Simulation summary

Within hybrid DFT (HSE06), CsSH (110) (space group I4/m) (a half layer of Cs2S2 termination above H, from the bulk band edges) is found to have an electron affinity χ of 0.62 eV.

The (001) surface of orthorhombic Sr2Ge (space group Pnma) (ending in Sr over Ge, from the bulk band edges) was studied in DFT (r2SCAN), where its electron affinity χ equals 1.77 eV.

The (111) facet of Sr2MnTiO6 (strontium manganese titanium oxide) (space group Fm-3m) (a half layer of Mn termination above SrO3, from the bulk band edges) was studied in r2SCAN+U, where its electron affinity χ equals 2.83 eV.

Within hybrid DFT (HSE06), the (010) surface of C28H22CuN8O6 (space group P-1) (ending in half a plane of H over H, from the bulk band edges) is found to have an electron affinity χ of 2.45 eV.